- α-cristobalite SiO2(101) surface with 4.9 single silanol groups per nm², band of the rock of CH3 bonded to N (mixed with the antisymmetric N-C stretch of CH3 bonded to N; the 3rd highest in wavenumber of 3 such; one mode per cell) at the reacting site after the step Zn-O-H* + Hf(NMe2)4 → Zn-O-Hf(NMe2)3* + HNMe2 (earlier: ZnMe2 binds at O-H and loses Me as CH4, then H2O replaces the grafted group's Me with OH, releasing CH4), 1.6 nm² supercell: GGA-PBEsol (remark: not checked against measurements; the product may have lower forms; rough, from few k-points) IR intensity per cell summed over both in-plane directions 14 km/mol